compound & space group & method & reflectance (450 nm) [%] & reflectance (550 nm) [%] & reflectance (633 nm) [%] & reflectance (650 nm) [%] \\
\hline
CaMgIrGe$_2$ & #119 & r2SCAN & 41 & 44 & 41 & 41 \\
Zr$_4$GaGe & #97 & r2SCAN & 49 & 48 & 50 & 50 \\
Ti$_3$InN & #12 & r2SCAN & 49 & 53 & 54 & 54 \\
YMgAu2Al2 & P-3m1 & r2SCAN & 48 & 40 & 56 & 60 \\